Simulation summary

DFT (LDA) predicts that a neutral Cl interstitial (Cl(i)) in K2PtCl6-type rubidium hexachlorozirconate (36-atom cell) has a net spin moment of the cell of 1 μB and a largest spin moment on one atom of 0.390 μB. DFT (r2SCAN) gives an I substitutional on Se (I(Se)) in Ag4TiSe4 (silver titanium selenide) in I-4 (1 in 20) a net spin moment of the cell of 0.999 μB and a largest spin moment on one atom of 0.723 μB.